First-principles data

crystal & system & theory & result \\
\hline
gaseous SF4Cl & name: chlorotetrafluorosulfur & ωB97X-D3(BJ) & q_Hirshfeld(S) 0.51 e; lowest net atomic charge on F from Hirshfeld population analysis -0.13 e; most positive Hirshfeld charge on a single F atom -0.06 e; q_Hirshfeld(Cl) -0.10 e; Hirshfeld spin density on S 0.38; minimum stockholder (Hirshfeld) spin population at an individual F atom -0.01 \\
gaseous SOF & name: fluorooxosulfur & ωB97X-D3(BJ) & q_Hirshfeld(S) 0.36 e; q_Hirshfeld(O) -0.24 e; q_Hirshfeld(F) -0.12 e; Hirshfeld spin density on S 0.59; Hirshfeld spin density on O 0.35; Hirshfeld spin density on F 0.07 \\
gaseous SO2F2⁺ & doublet, cation of: sulfuryl fluoride & ωB97X-D3(BJ) & q_Hirshfeld(S) 0.77 e; lowest net atomic charge on O from Hirshfeld population analysis -0.01 e; most positive Hirshfeld charge on a single O atom 0.06 e; net charge on each F atom from Hirshfeld population analysis 0.09 e; Hirshfeld spin density on S 0.02; minimum stockholder (Hirshfeld) spin population at an individual O atom 0.36 \\
gaseous SOBr2⁺ & doublet, cation of: thionyl bromide & ωB97X-D3(BJ) & q_Hirshfeld(S) 0.51 e; q_Hirshfeld(O) -0.09 e; net charge on each Br atom from Hirshfeld population analysis 0.29 e; Hirshfeld spin density on S 0.31; Hirshfeld spin density on O 0.30; unpaired spin population on each bromine from Hirshfeld analysis 0.19 \\
gaseous SI2⁻ & doublet, anion of: sulfur diiodide & ωB97X-D3(BJ) & q_Hirshfeld(S) -0.30 e; lowest net atomic charge on I from Hirshfeld population analysis -0.50 e; most positive Hirshfeld charge on a single I atom -0.20 e; Hirshfeld spin density on S 0.46; minimum stockholder (Hirshfeld) spin population at an individual I atom 0.07; highest iodine atomic spin population (Hirshfeld) 0.46 \\
gaseous SO2Br⁺ & singlet, rearranged, cation of: bromodioxosulfur & ωB97X-D3(BJ) & q_Hirshfeld(S) 0.75 e; lowest net atomic charge on O from Hirshfeld population analysis -0.07 e; most positive Hirshfeld charge on a single O atom -0.06 e; q_Hirshfeld(Br) 0.38 e \\
gaseous SO2Cl & name: chlorodioxosulfur & ωB97X-D3(BJ) & q_Hirshfeld(S) 0.49 e; net charge on each O atom from Hirshfeld population analysis -0.23 e; q_Hirshfeld(Cl) -0.02 e; Hirshfeld spin density on S 0.38; unpaired spin population on each oxygen from Hirshfeld analysis 0.20; Hirshfeld spin density on Cl 0.22 \\